First-principles data

DFT-PBEsol predicts that the (001) surface of VMo11 (space group Immm) (19.8 Å film) has an E_surf of 3.11 J/m².